Computed values

bare Rh(111), surface Rh atom (bonded to 9 Rh, and to N and Hf of the adsorbate; 0.2 Å above the adsorbate-free surface's top heavy atom; one of 2 alike) beside the adsorbed product of the step Hf(NMe2)4 → Hf(NMe2)3* + NMe2*, coverage 1.01 per nm² by r2SCAN ΔSCF on r2SCAN+rVV10 geometries (remark: its lab check passed, but had no case like this; the product may have lower forms) -> core-level Rh 3d5/2 binding energy (from the Fermi level, calibrated to one measured line) 307.15 eV, core-level Rh 3d5/2 binding-energy shift (relative to the substrate's own line) -0.07 eV, initial-state part of the Rh 3d5/2 shift (relative to the substrate's own line) -0.24 eV, final-state (screening) part of the Rh 3d5/2 shift (relative to the substrate's own line) 0.17 eV